[DFT-r2SCAN] ordered Cd0.5Zn0.5S0.25Se0.75 (space group Pm), neutral native sulfur interstitial (S(i)), 32-atom cell: maximum atomic displacement in the host lattice = 1.143 Å